r2SCAN run on NiCu8Sn3 in Cmcm finished: elastic shear modulus = 44 GPa, Young's modulus = 118 GPa
r2SCAN run on MnCu4Sn in F-43m finished: elastic shear modulus = 63 GPa, Young's modulus = 162 GPa
r2SCAN run on Zr3Zn3O in Fd-3m finished: total magnetic moment per atom = 0.0 Bohr magnetons per atom
HSE06+D3 run on Y2CI2 in R-3m finished: mean atomic volume = 26 Å³/atom
r2SCAN run on K2Nb6P3S6 in Pmc21 finished: elastic shear modulus = 43 GPa, Young's modulus = 109 GPa
r2SCAN run on TbAu2TlAs2 in P63/mmc, neutral Tb vacancy (remark: 4f moments left out) finished: net magnetic moment of the vacancy supercell relative to the pristine supercell = 0.00 μ_B
r2SCAN run on LiY6Mg22 in Fm-3m finished: bulk modulus = 43 GPa
r2SCAN run on Ba3Re2O9 in R-3m finished: mean atomic volume = 14 Å³/atom